DFT results

In5GaAl2P6Sb2 (Pm) | PBEsol | calculated E_gap 0.00 eV
zeta′-Ag2Ga, substitutional Cd impurity at the Ga site (site 1 of 2), 1-in-9 replacement | r2SCAN | DOS near E_F (about ±0.4 eV) 0.248 states/eV per atom
HfSnSe4 (P2/m) | r2SCAN | calculated E_gap 0.00 eV
PdPtSbSn (P3m1), (11-20) surface, 4.1 Å film | PBEsol | surface energy per unit area 0.81 J/m2
Sn2S3Se (Cm), two-dimensional structure, 2-layer | HSE06@PBE (remark: doubtful) | CBM depth below vacuum 4.93 eV
Li3Bi (P63/mmc) | HSE06 | calculated E_g^dir 1.372 eV
(11-20)-oriented NbVC surface (P3m1), 4.5 Å thick film | LDA | DOS near E_F (about ±0.2 eV) 0.906 states/eV per atom
(11-20)-oriented GeSi2 surface (P3m1), H-terminated 7.8 Å slab | LDA | CBM depth below vacuum 3.60 eV
Cs3KCl2I2 (I4/mmm) | r2SCAN | cell volume per atom 49.5 Å³/atom
hübnerite (manganese tungsten oxide), (001) facet, 5.0 Å thick film | PW91 | maximum local spin moment 4.243 μ_B
TaNbAl6 (C2/m), Hg substituting for Al (next to 8 Al, 3 Nb and 1 Ta), 1 in 18 | PBEsol | energy of substitution 0.97 eV
W4Ni (Fmmm) | PBEsol | lattice constant a 3.201 Å | unit-cell parameter b 4.324 Å | unit-cell edge length c 21.24 Å | density 17.94 g/cc | average nearest-neighbour interatomic distance 2.590 Å | average distance d_avg from W to the 8 nearest atoms 2.692 Å
(110)-oriented HfWTe8 surface (P422), 9.3 Å thick film | PBE | surface energy per unit area 0.13 J/m2
MoWSe4, two-dimensional structure | r2SCAN | CBM depth below vacuum 3.72 eV
chalcopyrite AgGaS2 (I-42d) | PBE | lattice constant a 5.784 Å | unit-cell edge length c 10.68 Å | density 4.492 g/cc | average nearest-neighbour interatomic distance 2.390 Å | shortest interatomic distance 2.332 Å; vs experiment: a = 5.756, c = 10.299 Å (chalcopyrite, 301 K, X-ray powder diffraction), density = 4.72 g/cm³ (chalcopyrite, X-ray)
TaNbN2 (P-6m2), substitutional C impurity at the N site, 1-in-24 replacement | SevenNet-l3i5 (machine-learned potential) | energy of substitution 1.00 eV
Cu2ZnHfSe4 (C2) | PBE | cell volume per atom 23.8 Å³/atom
SnGeSi (P3m1), neutral O interstitial defect, 24-atom supercell, elemental reference states | PBEsol | formation energy E_f -2.07 eV
P (elemental phosphorus), substitutional Sb in a sheet, 3.12% Sb substitution | PBEsol (remark: doubtful) | CBM depth below vacuum 4.40 eV
CrB4 (chromium tetraboride) (Immm), (110) facet, 9.6 Å thick film | BLYP (remark: doubtful) | calculated E_gap 0.00 eV
Bi2Sb2Te3Se3, two-dimensional structure | HSE06 (remark: doubtful: it includes the strain energy of another functional's geometry) | ΔE_mix vs. isostructural 2D BiSbTe3 and 2D BiSbSe3 17.07 meV/atom
Ge2Sb2Se5 (P-3m1), sheet, 1 layer | LDA | ionization potential (IP) 5.47 eV
C15 CaAl2 (Fd-3m), Sn substituting for Al, 1 in 16 | TPSS (remark: doubtful: it includes the strain energy of another functional's geometry) | energy of substitution -0.29 eV
HfSiO4 (hafnium(IV) silicate) (P-421m), (100) facet, 9.0 Å thick film | HSE06 | calculated E_g^dir 6.422 eV
(010)-oriented GeSiN2O surface (Cm), 6.0 Å thick film | PBE+D3 | ionization potential (IP) 6.54 eV
CoNiAl2, film with its surfaces parallel to the (110) planes, ~8 Å thick, outermost Al replaced by Fe | PBEsol | DOS near E_F (about ±0.2 eV) 0.631 states/eV per atom | spin polarization near the Fermi level -27.33 % | maximum local spin moment 2.892 μ_B
SnGe3O8 (C2) | r2SCAN+D3(BJ) (remark: doubtful: it includes the strain energy of another functional's geometry) | formation enthalpy -1.69 eV per atom
PbBi, (001) film, about 13 Å thick, with Cd for the outermost Pb | PBE (remark: doubtful) | DOS near E_F (about ±0.2 eV) 0.649 states/eV per atom
SrBr2 (Pnma), neutral Br vacancy (3-fold site), 24-atom cell, Br-rich | RPBE (remark: doubtful: it includes the strain energy of another functional's geometry) | formation energy E_f 4.97 eV
InGaS2 (P3m1), two-dimensional structure, 2-layer | PBE+D3(BJ) (remark: doubtful) | ionization potential (IP) 6.33 eV
half-Heusler HfPtGe | HSE06@PBE | calculated E_g^dir 2.018 eV
(0001)-oriented Hf3Sb surface (P63/mmc), 5.2 Å thick film | PBEsol | DOS near E_F (about ±0.2 eV) 1.127 states/eV per atom